Computed values

rev-vdW-DF2 run on hydroxylated (101) face of α-cristobalite SiO2 with 4.9 OH nm⁻² present as single silanols, band of the Si-O stretch of OH bonded to Si (mixed with the motion of the slab's own bonds; bend of OH bonded to Si; the higher in wavenumber of 2 such; one mode per cell) at the reacting site after the step O-H* + SiPh(OMe)3 → O-SiPh(OMe)2* + MeOH, 1.6 nm² cell (remark: such values missed their lab check in r2SCAN+rVV10; the product may have lower forms) finished: ω_harm = 983 1/cm
r²SCAN+rVV10 run on (2×1)-reconstructed Si(100) surface with each dimer capped by one NH2 and one H and all NH2 on the same side of the row, gain peak (mostly the antisymmetric N-H stretch of NH2 bonded to Si) in the infrared difference spectrum (after less before, reacting groups only, field normal to the surface, 20 cm-1 line width) of the step N-H* + SiMe3(NMe2) → N-SiMe3* + HNMe2, 1.2 nm² cell (remark: the product may have lower forms) finished: ω_harm = 3549 1/cm
r²SCAN+rVV10 run on β-Si3N4(0001) surface terminated with 6.0 NH2 and 6.0 NH per nm², band of the Hf-N stretch of N bonded to two C and Hf (mixed with the torsion of CH3 bonded to N; one mode per cell) at the reacting site after the step N-H* + HfCp(NMe2)3 → N-Hf(C5H5)(NMe2)2* + HNMe2, 1.5 nm² cell (remark: such values missed their lab check in r2SCAN+rVV10; the product may have lower forms; less sure, as it couples to atoms that were held) finished: ω_harm = 312 1/cm, harmonic frequency ω of the deuterated analog (D for H) = 273 1/cm
PBEsol at r²SCAN's lattice run on alpha-Al2O3, H–O defect pair (H(i)–O(i)), charge -1, C1 symmetry, local vibrational mode: the highest of 5, mainly a stretch of O-H (remark: rough, as the stretch pulls hard on its neighbours) finished: harmonic frequency calculated in the 80-atom host supercell with one k-point = 2711 1/cm
PBEsol at r²SCAN's lattice run on m-HfO2, C–Lu defect pair (C(O)–Lu(Hf)), charge +3, at a 3-fold site of O, C1 symmetry, local vibrational mode: the highest of 3 (remark: its lab check passed, but had no case like this; the structure may be metastable in r2SCAN) finished: harmonic vibrational wavenumber = 1261 1/cm
HSE06 at r²SCAN's lattice run on 4H-SiC, vanadium substituting for Si paired with a native C interstitial, 4H polytype, charge -1, C3v symmetry, local vibrational mode: the only one, an asymmetric C-C-V stretch finished: harmonic vibrational wavenumber = 1585 1/cm